According to r2SCAN, CuHf2Pt2Zn in Ibam, orthorhombic has an enthalpy of formation of -0.81 eV/atom. According to r2SCAN, Au4Pd3Zn2 in C2/m, monoclinic has a calculated bandgap of 0.00 eV. According to r2SCAN, Pt3Sb in I4/mmm, tetragonal has a reflectance at 450 nm of 63 %, a reflectance at 550 nm of 64 %, a reflectance at 633 nm of 62 % and a reflectance at 650 nm of 62 %. At the r2SCAN level, Ag4Si4Sr3 in Immm, orthorhombic shows a reflectance at 450 nm of 36 %, a reflectance at 550 nm of 40 %, a reflectance at 633 nm of 43 % and a reflectance at 650 nm of 43 %. According to r2SCAN+rVV10, Br10CuSc6 in P-1, triclinic has a shortest Cu–Sc bond length of 2.50 angstrom and a shortest Sc–Br bond length of 2.63 angstrom. According to r2SCAN+rVV10 shifted to the HSE06 gap, C15H22O2 in C2, monoclinic has a static index of refraction (electronic only) of 1.66, an optical dielectric constant of 2.77, a refractive index at a wavelength of 589 nm of 1.69, a long-wavelength refractive-index anisotropy of 0.096, an optical anisotropy Δn (589 nm) of 0.117 and an Abbe coefficient of 33. At the r2SCAN shifted to the HSE06 gap level, Be2Nd2O7Si in P-42_1m, tetragonal shows a refractive index for 589 nm light polarised normal to the c axis of 1.85 and a refractive index at 589 nm for light polarized along c of 1.82. According to r2SCAN, As4MgNi3Sr2 in P-4m2, tetragonal has an absolute value of the nuclear quadrupole coupling constant of magnesium of 0.244 MHz and a highest-frequency Mg NQR line of 0.073 MHz. At the r2SCAN+rVV10 level, Cl4HgPa in Imma, orthorhombic shows a mean Bader charge on mercury atoms of 0.03 e, a mean Bader charge on protactinium atoms of 2.49 e and a mean Bader charge on chlorine atoms of -0.63 e. At the r2SCAN level, FeGeOSe in P2_12_12_1, orthorhombic shows an atomic volume of 17.8 A^3/atom. At the r2SCAN+rVV10 level, MnRb2S8Zr3 in R3m, rhombohedral shows an absolute value of the nuclear quadrupole coupling constant of zirconium of 10.3 MHz and a highest-frequency Zr NQR line of 3.09 MHz. At the r2SCAN+rVV10 level, Ag2CdS3SeSn in Cm, monoclinic shows a ΔE(VB1–VB2) of 0.01 eV.